Relaxed structures from a DFT study of a Ga vacancy near the interface of HfO2 on GaN(0001)

They can include metastable forms and reference structures, such as a clean host or a free molecule. Learned potentials proposed many of the starting structures, and made any amorphous part.

A periodic cell (Ga149H8Hf72N150O146, charge -3), relaxed in HSE06:
525
Lattice="11.037 11.47 0 -11.92 11.47 0 0.3635 -0.1144 23.3649" pbc="T T T"
N -2.528 2.593 0.089
N 2.569 3.967 0.103
N -6.583 6.376 0.12
N 4.892 6.377 0.113
N 1.83 7.017 0.134
N -1.236 7.869 0.108
N -10.486 10.247 0.121
N 0.989 10.246 0.12
N -5.2 11.885 0.088
N 6.279 11.887 0.091
N -2.968 14.065 0.087
N -6.139 14.829 0.082
N 5.342 14.833 0.088
N 2.131 15.439 0.12
N 1.398 18.491 0.147
N -1.67 19.337 0.101
N 0.566 1.578 0.198
N -0.5 4.716 0.157
N -4.484 8.63 0.219
N 6.995 8.63 0.204
N -7.313 9.341 0.223
N 4.162 9.339 0.21
N 0.128 13.051 0.2
N -0.941 16.187 0.163
N -3.471 5.631 0.282
N -2.15 10.92 0.337
N 9.328 10.92 0.336
N -3.91 17.1 0.271
N -8.253 12.439 0.37
N 3.224 12.441 0.366
Ga 4.375 4.558 0.712
Ga 0.55 8.422 0.708
Ga -2.666 9.074 0.736
Ga 3.936 16.03 0.721
Ga 0.114 19.893 0.705
Ga -3.105 20.541 0.725
Ga -0.745 2.904 0.828
Ga 1.264 5.252 0.797
Ga -1.644 6.101 0.832
Ga 5.836 10.071 0.842
Ga -8.684 10.588 0.771
Ga 2.793 10.588 0.768
Ga -3.437 12.309 0.791
Ga 8.042 12.308 0.794
Ga -1.187 14.374 0.829
Ga -4.374 15.25 0.778
Ga 7.109 15.251 0.786
Ga 0.824 16.725 0.803
Ga -2.085 17.574 0.829
Ga -4.85 6.855 0.949
Ga 3.551 7.598 0.884
Ga -5.641 10.072 0.85
Ga -6.529 13.084 0.877
Ga 4.948 13.086 0.879
Ga -9.675 13.664 0.894
Ga 1.805 13.664 0.902
Ga -5.291 18.324 0.94
Ga 3.12 19.071 0.89
Ga -0.338 11.378 0.997
Ga -0.779 22.847 0.996
N 4.444 4.568 2.708
N 0.513 8.386 2.705
N -2.596 9.131 2.732
N -4.343 15.279 2.749
N 4.005 16.038 2.722
N 0.073 19.856 2.709
N -3.037 20.6 2.721
N -0.8 2.998 2.794
N -3.901 3.809 2.759
N 1.358 5.312 2.755
N -1.699 6.096 2.784
N 3.576 7.614 2.805
N -5.651 9.971 2.803
N 5.824 9.971 2.79
N -8.748 10.661 2.763
N 2.729 10.661 2.756
N -3.45 12.228 2.757
N 8.028 12.228 2.757
N -6.54 13.003 2.806
N 4.937 13.005 2.806
N -9.651 13.722 2.828
N 1.828 13.721 2.835
N -1.241 14.466 2.796
N 0.918 16.781 2.766
N -2.141 17.566 2.78
N -5.255 18.319 2.839
N 3.139 19.084 2.819
N -4.812 6.85 2.853
N -0.374 11.409 2.89
N -0.816 22.878 2.891
Ga -2.574 2.53 3.418
Ga 2.697 4.056 3.402
Ga -0.389 4.798 3.42
Ga -3.454 5.582 3.436
Ga 4.885 6.33 3.426
Ga 1.799 7.099 3.404
Ga -1.25 7.889 3.393
Ga -4.346 8.66 3.419
Ga 7.129 8.66 3.407
Ga -7.42 9.413 3.407
Ga 4.056 9.409 3.407
Ga -10.496 10.133 3.43
Ga 0.984 10.13 3.432
Ga -2.167 10.907 3.422
Ga 9.308 10.906 3.417
Ga -5.206 11.739 3.435
Ga 6.27 11.735 3.433
Ga -8.311 12.445 3.411
Ga 3.168 12.439 3.414
Ga -3.018 14.002 3.416
Ga -6.123 14.802 3.392
Ga 5.357 14.797 3.401
Ga 2.258 15.521 3.408
Ga -0.835 16.266 3.416
Ga -3.901 17.053 3.427
Ga 4.449 17.797 3.432
Ga 1.357 18.569 3.401
Ga -1.696 19.36 3.384
Ga 0.507 1.744 3.468
Ga 0.065 13.211 3.472
N 2.704 4.06 5.349
N -6.11 14.774 5.339
N 0.502 1.758 5.403
N -0.382 4.815 5.376
N -3.46 5.588 5.384
N 4.911 6.348 5.359
N 1.816 7.108 5.353
N -1.257 7.882 5.356
N -4.343 8.643 5.371
N 7.136 8.645 5.35
N -7.428 9.399 5.363
N 4.049 9.397 5.351
N 0.956 10.152 5.375
N -2.15 10.923 5.372
N 9.327 10.922 5.365
N -5.213 11.705 5.374
N 6.263 11.705 5.367
N -8.315 12.456 5.358
N 3.164 12.452 5.357
N 0.06 13.225 5.408
N -3.018 13.994 5.377
N 8.463 13.993 5.376
N 5.367 14.773 5.353
N 2.268 15.527 5.365
N -0.825 16.282 5.376
N -3.903 17.056 5.369
N 4.472 17.817 5.377
N 1.375 18.576 5.363
N -1.7 19.351 5.35
N 0.516 21.624 5.381
Ga 2.28 2.272 5.988
Ga -0.813 3.043 6.042
Ga 4.475 4.569 5.988
Ga 1.386 5.336 6.026
Ga -1.688 6.103 6.023
Ga -4.794 6.864 6.011
Ga 6.677 6.868 6.003
Ga 3.583 7.622 6.025
Ga 0.506 8.374 6.038
Ga -2.578 9.143 6.031
Ga 8.888 9.144 6.022
Ga -5.665 9.916 6.003
Ga 5.807 9.91 6.005
Ga -8.752 10.673 5.999
Ga 2.727 10.661 6.01
Ga -0.374 11.425 6.009
Ga 11.096 11.434 5.999
Ga -3.452 12.205 6.022
Ga 8.021 12.203 6.019
Ga -6.544 12.983 5.974
Ga 4.931 12.97 5.98
Ga 1.841 13.727 5.994
Ga -1.258 14.506 6.04
Ga -4.347 15.275 6.003
Ga 7.137 15.269 6.003
Ga 4.038 16.034 5.997
Ga 0.938 16.795 6.011
Ga -2.142 17.57 6.013
Ga 3.144 19.092 6
Ga 0.054 19.846 6.018
N 2.282 2.263 7.928
N 4.484 4.548 7.904
N 6.691 6.878 7.934
N -5.673 9.907 7.947
N 5.814 9.906 7.929
N -8.757 10.674 7.943
N 2.712 10.672 7.933
N 11.099 11.452 7.947
N -6.533 12.959 7.908
N 4.941 12.957 7.912
N 1.842 13.734 7.933
N -4.337 15.271 7.949
N 7.145 15.266 7.95
N 4.051 16.036 7.936
N -0.804 3.048 8.006
N 1.39 5.334 7.97
N -1.696 6.104 7.98
N -4.8 6.869 7.967
N 3.582 7.619 7.952
N 0.492 8.386 7.974
N -2.584 9.154 7.981
N 8.901 9.155 7.971
N -0.38 11.451 7.956
N -3.45 12.195 7.971
N 8.029 12.194 7.964
N -1.249 14.515 8.008
N 0.943 16.8 7.974
N -2.139 17.571 7.968
N 3.142 19.092 7.96
N 0.051 19.851 7.972
Ga -8.297 12.473 8.54
Ga 5.367 14.729 8.54
Ga -6.123 14.752 8.548
Ga 2.289 15.509 8.549
Ga 0.536 1.752 8.594
Ga 2.732 4.058 8.55
Ga -3.465 5.592 8.588
Ga 4.904 6.349 8.63
Ga -4.346 8.657 8.632
Ga 7.12 8.654 8.626
Ga -7.432 9.406 8.592
Ga 0.954 10.171 8.585
Ga -2.117 10.925 8.644
Ga 9.354 10.925 8.634
Ga -5.228 11.685 8.584
Ga 6.245 11.666 8.593
Ga 3.178 12.443 8.564
Ga 0.095 13.214 8.601
Ga -3.033 13.981 8.588
Ga 8.457 13.972 8.585
Ga -0.827 16.317 8.638
Ga -3.93 17.078 8.594
Ga 4.469 17.819 8.595
Ga 1.38 18.588 8.604
Ga -1.725 19.35 8.64
Ga 0.501 21.653 8.561
Ga -0.361 4.858 8.659
Ga 1.849 7.133 8.71
Ga -1.261 7.885 8.666
Ga 4.046 9.385 8.664
N 2.759 4.027 10.485
N -3.503 5.583 10.533
N 5.027 6.2 10.468
N -7.453 9.412 10.546
N 4.078 9.555 10.507
N 0.931 10.2 10.517
N -5.214 11.652 10.525
N 6.29 11.693 10.526
N -8.275 12.471 10.464
N 3.186 12.503 10.48
N -6.095 14.67 10.468
N 5.374 14.718 10.463
N 2.321 15.519 10.482
N -3.895 17.061 10.533
N 0.499 21.668 10.494
N 0.569 1.756 10.566
N 1.633 7.083 10.581
N -1.336 7.903 10.614
N -4.378 8.67 10.579
N 7.134 8.677 10.573
N -2.1 10.942 10.604
N 9.39 10.934 10.594
N 0.121 13.241 10.573
N -3.03 13.961 10.559
N 8.456 13.954 10.553
N -0.803 16.328 10.644
N 4.438 17.822 10.559
N 1.361 18.593 10.585
N -1.72 19.356 10.594
N -0.39 4.831 10.653
Ga -4.384 15.279 11.037
Ga 7.109 15.25 11.045
Ga 2.373 2.276 11.119
Ga -0.801 3.027 11.063
Ga 4.539 4.546 11.092
Ga 1.493 5.327 11.117
Ga -4.806 6.888 11.139
Ga 6.609 6.894 11.11
Ga 0.481 8.429 11.129
Ga -8.772 10.717 11.079
Ga 2.741 10.666 11.09
Ga 8.012 12.14 11.149
Ga 1.926 13.744 11.128
Ga -1.247 14.503 11.066
Ga 4.088 15.989 11.11
Ga 1.027 16.756 11.125
Ga 0.028 19.923 11.113
Ga 5.738 9.922 11.219
Ga 11.14 11.449 11.246
Ga -3.475 12.145 11.151
Ga -6.515 12.942 11.162
Ga 4.952 12.933 11.158
Ga 3.127 19.123 11.187
Ga -1.76 6.126 11.284
Ga -2.613 9.166 11.34
Ga 8.867 9.154 11.325
Ga -5.707 9.929 11.255
Ga -0.327 11.442 11.256
Ga -2.21 17.598 11.285
O -0.875 2.784 12.917
H -2.705 9.294 12.893
H 8.877 9.264 12.883
O -8.969 11.023 12.864
O 2.488 11.076 12.877
O -1.32 14.272 12.918
O -4.406 15.196 12.922
O 7.064 15.157 12.919
O 4.349 15.705 12.942
O 1.605 16.759 12.943
O 2.504 2.382 13.024
O 2.05 5.265 12.969
O -5.08 6.9 12.983
O 6.388 6.931 12.982
O 0.53 8.636 13.034
O -6.531 12.708 12.97
O 4.944 12.752 12.975
O 2.058 13.899 13.029
O -7.135 15.672 12.952
O 0.197 20.109 12.988
O 0.341 0.086 13.121
O -2.232 6.242 13.06
O -5.832 9.916 13.116
O 5.695 9.971 13.113
O -0.1 11.561 13.133
O -3.609 12.1 13.074
O 7.891 12.092 13.075
O -2.616 17.743 13.067
O 2.952 19.341 13.074
O 3.207 8.18 13.517
Hf 1.589 7.092 13.837
Hf 8.375 13.948 13.877
Hf -3.115 13.972 13.868
Hf 1.091 18.532 13.892
Hf 0.698 1.941 13.981
Hf 0.254 13.394 13.981
Hf -5.548 16.619 14.037
Hf -5.049 5.106 14.084
Hf 5.064 8.094 14.126
Hf -6.338 8.042 14.18
Hf -8.004 12.304 14.161
Hf 3.475 12.312 14.166
Hf 3.314 4.368 14.318
Hf -10.252 10.218 14.33
Hf 1.276 10.157 14.308
Hf 2.883 15.819 14.32
Hf 6.853 11.085 14.547
O 4.646 6.07 14.573
Hf -4.608 11.108 14.58
O 4.255 17.509 14.612
O -0.052 5.999 14.728
O -0.477 17.488 14.704
O -2.472 4.108 15.024
Hf -2.039 6.197 14.989
O -4.683 9.036 14.99
O 6.755 9.045 15.014
O -2.869 15.571 15.038
Hf -2.498 17.67 14.996
O -10.045 12.279 15.145
O 1.479 3.408 15.221
O -8.396 10.471 15.17
O 3.089 10.512 15.215
O 1.45 12.325 15.175
O 1.028 14.907 15.195
O -1.018 1.832 15.352
O -1.458 13.306 15.357
O 3.542 14.024 15.449
O 1.972 17.397 15.425
O 2.385 5.92 15.453
O 1.39 8.259 15.543
O -6.346 11.859 15.545
O -4.189 13.207 15.471
O 7.319 13.225 15.504
O -7.939 13.996 15.459
O -4.486 17.756 15.541
O 1.006 19.772 15.475
O -4.056 6.297 15.551
O 5.154 11.875 15.551
O -0.134 10.198 15.77
O -5.909 15.588 15.756
O 5.59 15.574 15.783
O -0.601 21.646 15.793
O 8.527 10.75 15.855
O -2.952 10.765 15.862
O -7.197 8.392 16.111
O -1.811 7.966 16.216
O 4.306 8.432 16.176
O -2.241 19.432 16.223
Hf 0.68 4.979 16.334
Hf 0.25 16.437 16.327
Hf -3.641 8.906 16.657
Hf 7.821 8.907 16.651
Hf -1.192 11.662 16.66
Hf 10.256 11.66 16.664
Hf -5.916 13.722 16.662
Hf 5.59 13.711 16.686
Hf -2.118 3.146 16.867
O -1.571 5.261 16.877
Hf -7.289 10.403 16.859
Hf 4.217 10.427 16.874
Hf -2.542 14.619 16.877
O -1.953 16.759 16.864
Hf 2.985 7.188 16.959
Hf -9.403 13.702 17.026
Hf 2.086 13.688 17.013
Hf 2.54 18.606 17.002
Hf -0.012 8.598 17.123
O -5.259 10.168 17.168
O 6.24 10.181 17.202
Hf -0.455 20.067 17.154
O 4.652 5.88 17.287
O 4.218 17.352 17.323
O 2.407 4.342 17.386
Hf -4.782 5.476 17.412
O 1.987 15.823 17.354
Hf -5.24 16.944 17.379
O 0.835 1.22 17.533
O -4.377 14.939 17.546
O 0.286 18.084 17.505
O -0.127 3.615 17.601
O 0.611 6.583 17.585
O 0.402 12.705 17.555
O 7.101 14.928 17.583
O -0.558 15.108 17.626
O -8.375 12.002 17.704
O 3.097 12.01 17.73
O -4.532 7.515 17.884
O 6.929 7.507 17.878
O 2.017 8.898 17.886
O 1.619 20.373 17.863
O -2.11 12.926 18.026
O 9.359 12.916 18.032
O -7.493 14.323 18.092
O 3.986 14.31 18.098
O -0.856 10.206 18.172
O -1.296 21.672 18.184
O -5.816 12.41 18.336
O 5.664 12.402 18.353
O -3.287 9.61 18.677
O 8.195 9.586 18.689
Hf 3.826 4.777 18.77
Hf 3.385 16.207 18.792
O -3.517 17.264 18.838
Hf -1.119 5.628 18.855
O -3.1 5.779 18.864
O -7.071 9.865 18.861
O 4.397 9.887 18.88
Hf -1.555 17.09 18.86
O 3.068 6.746 19.042
O 2.617 18.191 19.077
O -1.502 19.115 19.13
Hf 0.047 2.264 19.177
O -1.205 7.651 19.175
Hf -5.11 10.59 19.177
Hf 6.375 10.581 19.199
Hf -0.39 13.746 19.193
O -6.049 16.339 19.224
O 5.421 16.326 19.243
O 2.142 2.687 19.326
O 1.686 14.243 19.343
Hf 3.908 12.646 19.606
Hf -7.582 12.667 19.583
O -1.387 3.73 19.659
Hf -3.534 7.614 19.695
Hf -8.631 8.927 19.716
Hf 2.84 8.922 19.712
O -1.842 15.198 19.664
Hf -4.012 19.069 19.697
Hf -1.834 10.494 19.945
Hf 9.644 10.483 19.95
O -0.079 0.567 20.302
O -0.515 12.043 20.302
O -5.04 8.928 20.431
O 6.423 8.912 20.434
O -9.179 10.685 20.375
O 2.317 10.681 20.401
O -3.563 11.665 20.437
O 7.92 11.652 20.448
O 1.375 5.096 20.733
O -6.211 11.565 20.736
O -6.366 14.002 20.679
O 5.12 13.998 20.694
O 1.316 7.872 20.834
O 5.279 11.562 20.758
O 0.908 16.597 20.803
O 3.911 4.722 20.937
O 0.904 19.366 20.858
O -2.465 8.791 21.039
O 3.462 16.186 20.953
O -2.889 20.215 20.998
O -1.394 5.893 21.106
O -7.475 7.931 21.133
O 3.985 7.912 21.132
Hf -5.762 15.903 21.122
Hf 5.728 15.904 21.14
O -1.856 17.37 21.087
O -4.578 6.477 21.181
O -0.324 9.877 21.245
O -5.032 17.939 21.175
O 0.216 2.84 21.295
Hf -0.674 7.847 21.309
O -8.954 12.937 21.338
O 2.512 12.949 21.323
O -0.243 14.314 21.305
O -3.988 14.898 21.282
O 7.499 14.901 21.287
Hf -1.088 19.304 21.296
O -0.777 21.344 21.261
Hf 2.158 3.333 21.411
Hf 2.614 6.439 21.422
Hf 1.699 14.816 21.432
Hf 2.197 17.915 21.433
Hf -4.832 12.832 21.504
Hf 6.657 12.835 21.515
Hf -10.49 11.422 21.618
Hf 0.991 11.419 21.623
Hf -1.463 3.925 21.681
Hf -1.919 15.399 21.687
Hf -5.684 8.027 22.051
Hf 5.77 8.018 22.063
H -3.645 17.222 22.646
H -3.205 5.749 22.656
H -1.681 10.793 22.693
H 9.801 10.802 22.693
H -7.944 12.427 22.717
H 3.535 12.433 22.714
